Calculated properties

Compound & System & Functional & Remark & Adsorption energy of the reactant in the initial state, negative when bound [eV] & ΔEr from isolated reactants to desorbed products [eV] & Energy of the adsorbed product state with respect to the separated reactants [eV] & Desorption energy of the gaseous reaction product [eV] \\
\hline
α-cristobalite SiO2(101) with 4.9 F per nm² & ligand transfer F* + CF3COOH → CF3COO* + HF, which hands CF3COO to a top Si atom (originally bonded to 3 O and 1 F), 1.63 nm² cell & ωB97M-V//r²SCAN+rVV10 & not checked against measurements & -0.51 & 0.51 & 0.64 & -0.13 \\